Computed values

LaAlN2(02-21) slab (P3121) | DFT (r2SCAN) (remark: may be polar) | γ_surf: 1.8 J/m²
HgZnAs2P2(0 1 0) slab (P21/c) | DFT (r2SCAN) | γ_surf: 0.5 J/m²
PaPd6Bi (P4/mmm) | DFT (r2SCAN) | cell volume per atom: 18 A^3/atom
K2Li4O3 (I4/mmm) | GW (G0W0 from r2SCAN) | theoretical electronic band gap: 5.9 eV
CuNb2F14 (C2) | r2SCAN+rVV10 (remark: the magnetic order is undecided) | maximum atomic magnetic moment μ_max: 0.59 μ_B | magnetisation μ0M: 0.05 T | energy of the lowest non-ferromagnetic order relative to the ferromagnetic state: 0.0 meV per magnetic atom
La3RuIr2In3 (P-62m), (10-10) surface | DFT (r2SCAN) | r2SCAN energy change on adsorption of CH4 without dissociation: -0.20 eV
LiAg24Sr7F48 (Cmm2) | DFT (r2SCAN) | formation energy from the elements: -2.0 eV atom⁻¹
Au4AlS4 (I-42m) | DFT (r2SCAN) | shear modulus G: 13 GPa | Young's modulus (Y): 33 GPa
V6Si7As5 (Cmm2) | DFT (r2SCAN) | magnetization M: 0.0 μB per atom
Zn12Sn5Si7N24(2 0 -1) slab (C2) | DFT (r2SCAN) | γ_surf: 2.0 J/m²
Ag3SbO4 (P4122) | DFT (r2SCAN) | cell volume per atom: 14 A^3/atom
Li4Mg24Zn8Hf3O40 (P1) | DFT (r2SCAN) | energy above the convex hull of competing phases: 95 meV atom⁻¹